Simulation summary

MgScInI6 in P312
functional: r2SCAN+rVV10
average electron effective mass: 2.90 m_e

Ti6NbPt5 in P2/m
functional: r2SCAN
principal EFG component Vzz at the Nb site: -1.48 ×10²¹ V/m²
niobium electric field gradient (EFG) asymmetry parameter: 0.28
Nb quadrupolar coupling magnitude: 11.5 MHz
highest Nb NQR frequency: 1.90 MHz